DFT results

Formula & Space group & Case & measured & Theory & Harmonic average of the effective mass of holes over crystal directions [m_0] \\
\hline
ZnSe & P4$_{2}$/mnm & ε$_{biax}$ = +1.5% in the (100) plane & unstrained ZnSe (F-43m): hole mass = 0.6 m_e (density-of-states) & GLLB-SC & 0.379 \\